1. FeIr4Ga3 [P4/mmm]: r2SCAN interband ε2 at 3 eV 17, interband ε2 at 5 eV 7.8